Computed values

compound, space group, system, method, work function [eV]
(100)-oriented Ni2CuAl surface, "I4/mmm, No. 139", t_film = 9.3 Å, DFT-HSE06, 4.6
(11-20)-oriented LaY2ScIn4 surface, "R-3m, No. 166", t_film = 13.1 Å, DFT-HSE06, 3.5